Computed values

HSE06 ΔSCF on r2SCAN+rVV10 geometries predicts that a surface Ti atom (bonded to 6 O; 1.4 Å below the adsorbate-free surface's top heavy atom) beside the adsorbed product of the step O-Ti(OEt)3* + H2O → O-Ti(OH)(OEt)2* + EtOH (earlier: Ti(OEt)4 monomer binds at O-H and loses OEt as EtOH) on surface-hydroxylated anatase TiO₂(001) (4.7 OH_t/nm²) (coverage 0.78 per nm²) (remark: its lab check passed, but had no case like this; the real surface's full reconstruction is left out; its calibration, in a metal, may not carry over; the product may have lower forms; less sure for a transition metal in a compound) has an E_B(Ti 2p3/2) (adsorbate-free surface E_vac = 0, calibrated to one experimental line) of 463.35 eV.